Calculations on rhombohedral GdNi12B6 [R-3m] with DFT (r2SCAN) yield a calculated E_g of 0.00 eV.
Calculations on orthorhombic CsLuZnS3 [Cmcm] with DD-r2SCANH with spin-orbit coupling yield a calculated E_g of 4.50 eV.
Calculations on Ta3Zn3N [Fd-3m] with DFT (r2SCAN) yield a ρ_calc of 12.93 g cm⁻³, a decomposition energy (negative if stable) of -1 meV/atom, a cohesive energy of the solid of 5.27 eV/atom and an electronic density of states at the Fermi level N(E_F) of 0.52 per eV per atom.
With r2SCAN+rVV10, we obtain for Zn5SeS4 [I-4m2] a bulk modulus of 78 GPa.
With DFT (r2SCAN), we obtain for tetragonal Zr6C2N [P4_2/mnm] a formation energy per atom of -0.92 eV/atom.
With DFT (r2SCAN), we obtain for monoclinic SrZrGe2O7 [P2_1/c] a ρ_calc of 4.62 g cm⁻³, a decomposition energy (negative if stable) of 13 meV/atom and a cohesive energy of the solid of 5.85 eV/atom.
Calculations on the (100) surface of NaPaO3 [Pm-3m] with DFT (r2SCAN) yield an E_surf of 0.76 J/m².
Calculations on Ta6W3Re [P21/m] with DFT (r2SCAN) yield a net magnetic moment μ of 0.00 μB per atom.
With r2SCAN+rVV10, we obtain for cubic ErTl7 [Fm-3m] a shear elastic modulus of 14 GPa and a Young's modulus of 37 GPa.
Calculations on Mg2CuAl [Cmcm] with DFT (r2SCAN) yield a ρ_calc of 3.35 g cm⁻³, a decomposition energy (negative if stable) of 58 meV/atom, a cohesive energy of the solid of 2.83 eV/atom and an electronic density of states at the Fermi level N(E_F) of 0.26 per eV per atom.
With the study of doping limits (r2SCAN+rVV10, against HSE06's band edges), we obtain for monoclinic CdSbP [C2] an n-type Fermi-level pinning position below the conduction band edge of -0.39 eV, a p-type pinning level E_pin − E_VBM of 0.01 eV and a larger of the n-type and p-type doping limits of 0.01 eV.
Calculations on tetragonal CdGeN2 (cadmium germanium nitride) [I-42d] (ion: Cu, by: interstitial, directions: 1) with r2SCAN (on a learned potential's structures, which DFT didn't relax again where its forces were small, with any size correction from that potential's own relaxations) yield an interstitial Cu migration barrier along the lowest-energy path of 1.014 eV.